Calculated properties

We ran DFT (LDA) on PdCuIn2 in P4/mmm and found that its E_f is -0.2 eV atom⁻¹.